Simulation summary

VASP (PBE) predicts that 20 µm of 2H-GaN, doped to 2e15 cm⁻³ has a breakdown voltage of 2610 V, a log10 of the tunnelling current at breakdown of -3.33 A/cm², a field at which electrons ionise 10⁴ times per cm of 2.46 MV/cm and a holes' ionisation threshold of 3.05 eV.
VASP (PBE) predicts that 16 um 3C-C with 4E15/cm3 doping has a breakdown voltage of 2500 V, an electrons' drift velocity at breakdown of 1.67 10⁷ cm/s and a holes' ionisation threshold of 6.28 eV.
VASP (mBJ) gives a 10 µm thick 4H-BN layer with a doping concentration of 5 × 10¹⁶ cm⁻³ a breakdown voltage of 2830 V, a peak field at breakdown of 8.67 MV/cm and an electrons' drift velocity at breakdown of 0.890 10⁷ cm/s.
VASP (mBJ) predicts that 1 µm of GaAs, doped to 3e16 cm⁻³ has a breakdown voltage of 29.2 V, a log10 of the tunnelling current at breakdown of -17.8 A/cm², an electrons' ionisation threshold of 2.98 eV, an electrons' drift velocity at breakdown of 0.509 10⁷ cm/s and a field at which holes ionise 10⁴ times per cm of 0.341 MV/cm.